According to r2SCAN+rVV10, methylsilane adsorbed on Si$_{0.5}$Ge$_{0.5}$(100)-(2×1):Cl (1 Cl per dimer atom) (A = 1.22 nm² per cell) (remark: one random arrangement of the alloy) has a shortest adsorbate–surface Si–Cl distance (Si of the adsorbate, Cl of the surface) of 3.70 angstrom.